amorphous InGaZnO4 of low density (5.53 g/cm³), In atom (neighbours O at 2.08, 2.15, 2.25 and 2.30 Å; nearest metal Zn at 2.91 Å; 3.59 Å from the defect) with the most spin in its sphere at an O vacancy holding one H (charge 0; as H on metal; the missing O was bonded to 2 In and 1 Ga; nearest metals Ga at 1.7 Å, In at 2.6 Å, Ga at 2.9 Å, Zn at 3.2 Å and Ga at 3.5 Å) / HSE06 on r²SCAN geometries (remark: not checked against measurements; a learned potential made the glass; it may ionize in a larger cell; this method's Ga and In couplings were 30 to 70% too small in two measured radicals; the isotropic part lacks core polarization; this form is never the stable one in HSE06) / A_iso(¹¹⁵In): 5343 MHz / smallest-magnitude principal value of the ¹¹⁵In hyperfine tensor: 5285 MHz / A_mid(¹¹⁵In) (hyperfine principal value of intermediate magnitude): 5289 MHz / principal hyperfine parameter Aii of ¹¹⁵In (largest in magnitude): 5456 MHz
ZrF4 bulk phase (C2/c), etch reaction ZrF4(s) + Hacac(g) → ZrF3(acac)(g) + HF(g) / RPBE//r²SCAN+rVV10 (remark: only r2SCAN+rVV10 has a lab check's verdict) / ΔE_rxn per atom removed (overall reaction): 0.48 eV
elemental silicon (Si), substitutional S next to O at an interstitial site (S_Si–O_i), charge +2, Cs symmetry, local vibrational mode: the highest of 2, an asymmetric Si-O-Si stretch / DFT-r2SCAN / harmonic frequency: 1110 1/cm / harmonic frequency calculated in the 64-atom host supercell with one k-point: 1124 1/cm / harmonic vibrational frequency with ¹⁸O substituted for ¹⁶O at the defect O atom: 1060 1/cm / harmonic wavenumber for ²⁸Si → ³⁰Si substitution at a site 1.60 Å from the O atom of the defect: 1104 1/cm
bare Ru(0001), reaction [C4H9S]* + HfCp2Cl2 → Cl* + [C4H9S]Hf(C5H5)2Cl (HfCp2Cl2 = dichlorobis(cyclopentadienyl)hafnium) at a full inhibitor layer of butanethiol (bound by BuSH → C4H9S* + ½ H2; 5.7 per nm²), less one molecule per cell,, 1.57 nm² cell, gas at 10 Pa / transition-state theory on r²SCAN+rVV10 (remark: not checked against measurements; a higher saddle may lie on the way; from a constrained structure, not a true saddle; with estimated vibrations) / log10 of the prefactor of the reaction from the adsorbed state in s⁻¹ at 250 °C: 11.6 / log10(k/s⁻¹) from the adsorbed state at 250 °C: -18.1
NO/C54-TiSi2(131) adlayer (Si/Ti-terminated substrate, axes a < b < c), 1.11 nm² surface supercell / RPBE//rev-vdW-DF2 (remark: not checked against measurements; at best metastable in rev-vdW-DF2) / average binding energy per adsorbate at 9.0 per nm², with negative meaning bound: -1.59 eV
dissociation of Rh(acac)3* into Rh(acac)2* and acac* on Rh(111) with 5.1 preadsorbed O atoms per nm², 1.57 nm² cell, acac: acetylacetonate / harmonic transition-state theory on optB88-vdW//rev-vdW-DF2 (remark: the same calculation in rev-vdW-DF2 missed its lab check on clean surfaces' barriers; DFT didn't follow the whole path; may be too fast, as any rise to the separated fragments isn't counted) / lg(k_fwd/s⁻¹) at 200 °C: 3.0 / lg(k_fwd/s⁻¹) at 300 °C: 5.0 / lg(k_fwd/s⁻¹) at 400 °C: 6.4
bare Ir(111), reaction HfCl4 → HfCl3* + Cl* (dissociative adsorption), 1.02 nm² cell / r²SCAN+rVV10 / ZPE(adsorbed state before reaction) − ZPE(separated reactants): 0.02 eV / zero-point energy correction to the reaction energy from the separated reactants to the product: 0.01 eV
pre-reactive complex of the abstraction ZnCl2 + CH3 → ZnCl + CH3Cl in the gas phase, spin doublet / ωB97X-D3(BJ) / S_rel (298 K, 1 bar, separated reactants as zero): -89.8 J/(mol K) / additional inter-reactant Zn–C bond distance: 2.42 Å / MBO of the extra Zn–C bond between the two reactants: 0.33 / total Hirshfeld charge of the reactant 1 fragment: -0.12 e / net spin population on the first reactant fragment: 0.21
clean RuAl(110), surface Ru atom (bonded to 6 Al and 4 Ru, and to N of the adsorbate; 0.2 Å above the adsorbate-free surface's top heavy atom) beside intact adsorbed NF3, θ = 1.00 nm⁻² / PBEsol ΔSCF on r²SCAN+rVV10 geometries (remark: its lab check passed, but had no case like this; its calibration, in a metal, may not carry over; at best metastable, as a reacted form is lower) / Fermi-referenced Ru 3d5/2 XPS binding energy calibrated to a single measured peak: 279.02 eV
104° asymmetrical (2 -3 5)/(-1 0 -1) grain boundary of NiSi (MnP structure) / DFT-PBEsol (remark: not checked against measurements; may depend on the cell's size) / grain boundary energy: 0.95 J/m^2
monoclinic (P21/c) HfO2 with Sc on 12.5% of the cation sites and Nb on 12.5% of the cation sites, stress-free, one quasi-random Hf24Sc4Nb4O64 cell / r²SCAN+rVV10 / angle between the a and c axes of the monoclinic cell (β): 99.3 deg / cell volume divided by the number of cation sites: 33.83 Å³
bond-breaking step that turns adsorbed N(CH3)3 into adsorbed CH3N(CH2)CH3 plus hydrogen adatom on Al/Sc-terminated Al3Sc(111) / harmonic transition-state theory on rev-vdW-DF2 (remark: this method missed its lab check on barriers) / lg(k_fwd/s⁻¹) at 200 °C: 1.7 / lg(k_fwd/s⁻¹) at 300 °C: 3.7 / lg(k_fwd/s⁻¹) at 400 °C: 5.1 / lg(k_rev/s⁻¹) at 300 °C, site-normalised, unit coverages: 2.8 / log10 of the reactive sticking probability at 300 °C: -4.5
gaseous In(vinyl), name: vinylindium / r²SCAN-D4//ωB97X-D3(BJ) (remark: not checked against measurements) / vertical IP: 7.57 eV / adiabatic IP: 7.35 eV / vertical electron affinity: 0.30 eV / EA_adiab: 0.41 eV / vertical photodetachment energy of the anion: 0.41 eV
N2H4 on NH/Mo(110) at a precoverage of 7.1 NH/nm², 1.12 nm² surface supercell / rev-vdW-DF2 (remark: the layer has a lower arrangement that the search missed; the search may have missed a lower arrangement of the layer) / net charge of the adsorbed species by Bader analysis: -0.01 e / adsorbate-induced work function change: -0.74 eV / wavenumber of the stiffest harmonic adsorbate mode: 3310 1/cm
HfO2 in the polar orthorhombic Pca2_1 structure with Si replacing 6.25% of the cations, the dopants filling adjacent (001) cation planes of the polar phase in turn, unstrained Hf30Si2O64 supercell / r²SCAN+rVV10 / cell volume divided by the number of cation sites: 33.09 Å³ / average anion off-centering along the polar direction, relative to the fluorite sites: 0.242 Å
hexagonal tantalum mononitride (TaN) (P-6m2, No. 187), WC-type phase, preloaded to 2 GPa in hydrostatic tension, then stretched along [0001], other stresses kept at their preload values, stress and strain measured from the preloaded state / RPBE (remark: past the first instability in r2SCAN) / true tensile stress σ at ε = 32.5%: 101.9 GPa / true tensile stress σ at ε = 35%: 100.5 GPa / true tensile stress σ at ε = 37.5%: 97.8 GPa